Simulation summary

According to GGA-PBEsol, WMoO6 (space group P21) (-3% biaxial strain in the (001) plane, other dimensions held) (remark: doubtful) has a CBM effective mass of 0.40 m_0.
At the LDA level, PbIn2ZrO6 (space group R32) shows a CBM effective mass of 0.86 m_0.
At the LDA level, Rb4HgP2 (space group R-3m) shows a CBM effective mass of 0.27 m_0.
At the LDA level, cadmoselite (CdSe) (at 2 GPa) shows a CBM effective mass of 0.05 m_0. In the lab, CdSe (wurtzite, P63mc) at ambient pressure shows an electron mass of 0.13 m_e (300 K).